DFT results

Compound, Space group, Theory, Result
Ca₃PdN, Pm3̄m, r²SCAN, stiffness coefficient c11 122 GPa; stiffness coefficient c12 29.0 GPa; stiffness coefficient c44 26.6 GPa
La₄IrAg₃, P4/mmm, r²SCAN, E_f -0.38 eV/atom